Calculated properties

With HISS, we obtain for C on O's site in monoclinic HfO2 [P21/c] (on the O site with 4 Hf neighbours at a mean 2.20 Å, net spin 1 μB at charge +1 and 0 μB at charge 0, in a metastable form at charge +1) (remark: one charge is never the lowest (negative U); the host also self-traps holes; such values missed their lab check) a vertical photoluminescence energy for hole capture at charge 0 of 2.18 eV and a vertical optical transition energy for hole ionization at q = +1 of 4.74 eV.